formula	space group	functional	result
NaBaIF2	P4mm	r²SCAN+rVV10	energy separation between the two highest valence bands 0.00 eV
Ba2Sb2O5	P21/c	r²SCAN with spin–orbit coupling	magnitude of the valence-band spin splitting 0.00 meV; α (VB spin splitting) 0.00 eV Å; conduction-band spin splitting 0.00 meV; linear spin-splitting coefficient of the conduction band 0.00 eV Å